Q: What does HSE06 give for tetragonal Mg2Sc2Co [I4/mmm] (remark: doubtful: it includes the strain energy of another functional's geometry)?
A: The enthalpy of formation is -0.29 eV/atom.